First-principles data

Calculations on the (101̄0) surface of YNi₄GaAl₂ (R3̄m) (5.8 Å film) with r2SCAN+rVV10 yield a surface formation energy of 2.09 J/m^2.